First-principles data

When T′-type La3Ni2O6 ((001)-plane biaxial strain: -1.2%) is calculated with DFT (PBEsol), the density of states within about 0.4 eV of the Fermi level is 0.416 states/eV per atom, the energy relative to the unstrained cell is 4.400 meV/atom and the mean in-plane stress, positive in tension is -4.352 GPa.
We ran HSE06 hybrid DFT on SrSn3Ti4O12 (Amm2, No. 38) (at 4 GPa) and found that its calculated band gap is 2.1 eV.
When Sn3SeS3Te2 (P3m1, No. 156) is calculated with DFT-LDA, the density of states within about 0.2 eV of the Fermi level is 0.278 states/eV per atom.
We ran WC on YCoZn4 (F-43m, No. 216) and found that its volume is 15 Å³ per atom.
In experiments on Fe (Fm-3m), the ordered moment is 0.7 μB (γ (fcc), for Fe, approximate, metastable γ-Fe at low temperature). We ran MS2 on gamma-Fe (remark: doubtful: the cell isn't fully relaxed) and found that its density of states within about 0.2 eV of the Fermi level is 1.993 states/eV per atom, its mean Fermi velocity is 2.448 10⁵ m/s, its spin polarisation near the Fermi level is 0.40 % and its largest spin moment on one atom is 2.055 μB.
In the lab, Mn2Sn (P63/mmc) shows a saturation moment per atom of 0.9 μB. When Ni2In-type Mn2Sn (FM ordering) is calculated with DFT (PBEsol), the net moment is 1.9 μB per atom.
We ran r2SCAN meta-GGA on YbI2 (Pnnm, No. 58) (remark: 4f levels left out) and found that its shear modulus (Hill average) is 11.33 GPa, its Young's modulus (Hill average) is 28.71 GPa, its Poisson's ratio (Hill average) is 0.267, its longitudinal speed of sound in a polycrystal is 2.467 km/s and its transverse speed of sound in a polycrystal is 1.391 km/s.
When GdCoGa2 (Cmmm, No. 65) is calculated with DFT (PBEsol), the net moment is 1.8 μB per atom.